Calculated properties

## rhombohedral GaF$_{3}$
HSE06 results
unit-cell parameter a: 5.088 Å
c: 13.08 Å
density: 4.303 g/cm³
mean nearest-neighbor separation: 1.892 Å
closest atom–atom distance: 1.892 Å
experiment: a = 5, c = 12.97 Å (VF3 type), density 4.47 g/cm³ (rhombohedral)

## As1 Au1 Sn1 [P3m1], (11-20) surface plane, t$_{film}$ = 3.9 Å
r²SCAN results
WF: 4.7 eV

## Cu2 Mo1 Se4, W-for-Mo substitution (WMo) in a sheet, 1-in-4 replacement
r²SCAN results
CBM depth below vacuum: 4.3 eV

## Al2 As4 B1 In2 P1 [Cm]
r²SCAN results
mean atomic volume: 22 Å^3/atom

## Ge1 Si5 Sn6 [Pm], Al-for-Si substitution (AlSi) (site 3 of 5), 1-in-10 replacement
PBEsol results
energy of substitution: 0.0 eV

## As4 Ni4 Ti3 [I-42m], neutral He interstitial defect ($\mathrm{He_{i}}$), vs. pure elements, 33 atoms/cell
r2SCAN+rVV10 results
remark: doubtful: it includes the strain energy of another functional's geometry
formation energy E$_{f}$: 0.9 eV

## GaMgBi2 [P4/mmm]
BEEF-vdW results
mean atomic volume: 28 Å^3/atom

## Hf1 S2 Se2 Ta1 [P2/m], nanosheet, 2 layers thick
r2SCAN+D3(BJ) results
cleavage energy: 0.4 J m⁻²